Calculated properties

With DFT-PBEsol, we obtain for LiGaS2 (I-42d, #122) an elastic Debye temperature of 325.0 K.

With DFT-PBEsol, we obtain for La6Ag5Al (Cmmm, #65) an elastic Debye temperature of 150.5 K.

With DFT-PBEsol, we obtain for Ti3Ru (Fm-3m, #225) an elastic Debye temperature of 347.1 K.

Calculations on Cd3Zn3S2Te4 (Pm, #6) with Stillinger-Weber (force field) yield an elastic Debye temperature of 231.1 K.